We ran r2SCAN+rVV10 on BaCdP (C2/m) and found that its hole mass (at 5° from the normal to the bc plane) is 1.0 m_e, its hole mass (along b) is 1.5 m_e and its hole mass (at 5° from c) is 2.8 m_e.